{"compound": "ZrNbCo2", "space_group": "P21/m", "method": "DFT-r2SCAN", "E_f [eV atom⁻¹]": -0.1}
{"compound": "RbAuF4", "space_group": "I4/mcm", "method": "r²SCAN + SOC", "VB spin splitting [meV]": 0.00, "spin-splitting coefficient αVB [eV Å]": 0.00, "spin splitting of the conduction band [meV]": 0.00, "k-linear conduction-band spin-splitting coefficient [eV Å]": 0.00}